ScInAl₂O₆ in R3 by HSE03 (remark: doubtful: it includes the strain energy of another functional's geometry) → ΔH_mix relative to InAlO₃ (R3c) and ScAlO₃ (R3c) 3.379 meV per atom